Simulation summary

Task: estimate the PBEsol result for monoclinic Na1 O5 P1 Zr1 (C2/c, no. 15).
Answer: incompressibility 75 GPa